Simulation summary

HfTi<sub>7</sub>Al<sub>2</sub>N<sub>6</sub> (No. 156), C-for-N substitution (site 2 of 6), C doping level: 4.17%; r²SCAN (remark: doubtful); cell spin magnetic moment: 0.996 μ_B
Rb<sub>2</sub>GeCl<sub>4</sub>Br<sub>2</sub> (No. 139), Te-for-Cl substitution, sublattice concentration 1/16; PBEsol+SOC (remark: doubtful: the moment doesn't fit the electron count, so bands are partly filled on this k-mesh); cell spin magnetic moment: 0.702 μ_B; maximum site-projected spin moment: 0.276 μ_B; magnitude of the largest atomic orbital magnetic moment: 0.005 μ_B
AmOCl (No. 129), neutral vacancy on the Cl sublattice, 24 atoms/cell; r²SCAN; cell spin magnetic moment: 49 μ_B; maximum site-projected spin moment: 6.142 μ_B
Mo<sub>2</sub>SSe<sub>3</sub> (No. 25), Fe-for-Mo substitution (site 3 of 4), sublattice concentration 1/8; r2SCAN+rVV10; cell spin magnetic moment: 2 μ_B; maximum site-projected spin moment: 2.551 μ_B
CoAlF6 (R-3), Si atom occupying an Al lattice site, 1/4 substitution; HSE (remark: doubtful: the run may have ended in a false, metastable or unconverged electronic or spin state); cell spin magnetic moment: 11 μ_B; maximum site-projected spin moment: 3.199 μ_B
MgSn<sub>2</sub>ZnO<sub>4</sub> (No. 6), N-for-O substitution (site 1 of 4), sublattice concentration 1/16; r2SCAN+rVV10; cell spin magnetic moment: 1 μ_B; maximum site-projected spin moment: 0.284 μ_B
pyrite-type SiN<sub>2</sub>, Ga-for-N substitution, sublattice concentration 1/32; GGA-PBEsol; cell spin magnetic moment: 2 μ_B; maximum site-projected spin moment: 0.156 μ_B
RbTl3I4 (Cmmm), neutral H interstitial, 32-atom cell; r²SCAN; cell spin magnetic moment: 1 μ_B; maximum site-projected spin moment: 0.273 μ_B
beta-SeO<sub>2</sub>, Fe-for-Se substitution (site 1 of 2), Fe doping level: 6.25%; EV93; cell spin magnetic moment: 3.999 μ_B; maximum site-projected spin moment: 3.047 μ_B
Sn<sub>2</sub>TiO<sub>4</sub> (No. 135), As-for-Sn substitution, sublattice concentration 1/8; GGA-PBEsol (remark: doubtful); cell spin magnetic moment: 0.933 μ_B
CsScS<sub>2</sub> (No. 160), Sb-for-S substitution (site 2 of 2), sublattice concentration 1/14; r2SCAN+rVV10; cell spin magnetic moment: 1 μ_B; maximum site-projected spin moment: 0.388 μ_B
zinc-blende ZnSe (F-43m), Sn substituting for Se, 1 in 16; r²SCAN; cell spin magnetic moment: 2 μ_B; maximum site-projected spin moment: 0.399 μ_B
Ba<sub>3</sub>PtO<sub>4</sub> (No. 139), neutral vacancy on the Ba sublattice (4-fold site), 32 atoms/cell; PBEsol+SOC (remark: doubtful: the moment doesn't fit the electron count, so bands are partly filled on this k-mesh); cell spin magnetic moment: 0.806 μ_B; maximum site-projected spin moment: 0.114 μ_B; magnitude of the largest atomic orbital magnetic moment: 0.127 μ_B
Al3As2Sb (Pm), neutral As vacancy (site 1 of 4), 48-atom cell; MS-PBEl (remark: doubtful); cell spin magnetic moment: 0.490 μ_B; maximum site-projected spin moment: 0.038 μ_B
rhombohedral LaAlO<sub>3</sub> (No. 167), Ni-for-Al substitution, Ni doping level: 12.5%; DFT-LDA; cell spin magnetic moment: 1 μ_B; maximum site-projected spin moment: 0.737 μ_B
Co2PtCu5 (Cmmm), neutral Cu vacancy (next to 4 Co, 6 Cu and 2 Pt), 32-atom cell; GGA-PBEsol (remark: doubtful); cell spin magnetic moment: 13.99 μ_B
Sr3Ti2SnO9 (P-3m1), neutral Sr vacancy (site 2 of 2), 30-atom cell; revTPSS (remark: doubtful: the moment doesn't fit the electron count, so bands are partly filled on this k-mesh); cell spin magnetic moment: 1.899 μ_B; maximum site-projected spin moment: 0.177 μ_B
CdZn<sub>2</sub>Te<sub>3</sub> (No. 20), B-for-Zn substitution (site 2 of 2), sublattice concentration 1/8; r²SCAN (remark: doubtful); cell spin magnetic moment: 0.111 μ_B; maximum site-projected spin moment: 0.031 μ_B
Sc<sub>3</sub>In<sub>2</sub>Al<sub>3</sub>N<sub>8</sub> (No. 156), neutral vacancy on the In sublattice (site 2 of 2), 48 atoms/cell; GGA-PBEsol; cell spin magnetic moment: 2.999 μ_B; maximum site-projected spin moment: 0.665 μ_B
L12 Pt<sub>3</sub>Sn, Ni-for-Sn substitution, sublattice concentration 1/8; HSE (remark: doubtful); cell spin magnetic moment: 3.615 μ_B
CaMnF<sub>6</sub> (No. 148), neutral antisite Mn on the Ca sublattice, 32 atoms/cell; GGA-PBEsol; cell spin magnetic moment: 17 μ_B; maximum site-projected spin moment: 3.811 μ_B
ZrSi3O8 (Cmmm), neutral Si vacancy (site 2 of 2), 24-atom cell; SCAN; cell spin magnetic moment: 4 μ_B; maximum site-projected spin moment: 0.652 μ_B
Sc<sub>3</sub>CoAu<sub>2</sub> (No. 123), Zr-for-Sc substitution (13-fold site), sublattice concentration 1/12; GGA-PBEsol (remark: doubtful); cell spin magnetic moment: 1.87 μ_B
enargite-type Cu<sub>3</sub>PS<sub>4</sub>, Pd-for-Cu substitution (site 1 of 2), sublattice concentration 1/12; DFT-LDA (remark: doubtful: the moment doesn't fit the electron count, so bands are partly filled on this k-mesh); cell spin magnetic moment: 0.727 μ_B; maximum site-projected spin moment: 0.234 μ_B
LaInOSe2 (Aem2), neutral La vacancy, 30-atom cell; GGA-PBEsol (remark: doubtful); cell spin magnetic moment: 0.265 μ_B; maximum site-projected spin moment: 0.033 μ_B
PdAg<sub>2</sub>F<sub>5</sub> (No. 2), neutral vacancy on the Pd sublattice, 32 atoms/cell; r2SCAN+D3(BJ)-ATM; cell spin magnetic moment: 0.000 μ_B; maximum site-projected spin moment: 0.643 μ_B
Cr<sub>3</sub>Ta<sub>2</sub>NbC<sub>6</sub> (No. 156), Si-for-C substitution (site 5 of 6), sublattice concentration 1/24; HSE; cell spin magnetic moment: 22.76 μ_B; maximum site-projected spin moment: 2.322 μ_B
Cu2ZnSiS4 (Pmn21), Nb substituting for Si, 1 in 4; TM; cell spin magnetic moment: 0.999 μ_B; maximum site-projected spin moment: 0.679 μ_B
RbScGeCl6 (P312), neutral Cl vacancy, 27-atom cell; r²SCAN; cell spin magnetic moment: 1 μ_B; maximum site-projected spin moment: 0.298 μ_B
rhombohedral KNbO<sub>3</sub> (No. 160), Y-for-Nb substitution, sublattice concentration 1/7; PBEsol+U; cell spin magnetic moment: 1.999 μ_B; maximum site-projected spin moment: 0.179 μ_B
SnS<sub>2</sub> (No. 12), P-for-S substitution, sublattice concentration 1/24; r2SCAN+rVV10; cell spin magnetic moment: 1 μ_B; maximum site-projected spin moment: 0.548 μ_B
HfZrTiS6 (P3m1), Sb atom occupying a S lattice site (site 6 of 6), 1/24 substitution; MS1 (remark: doubtful: the moment doesn't fit the electron count, so bands are partly filled on this k-mesh); cell spin magnetic moment: 0.556 μ_B; maximum site-projected spin moment: 0.119 μ_B